hexagonal CoAg [P6₃/mmc], spin polarisation off by SCAN (remark: doubtful: it includes the strain energy of another functional's geometry) -> total energy with respect to the ferromagnetically initialised solution 894.1 meV per Co atom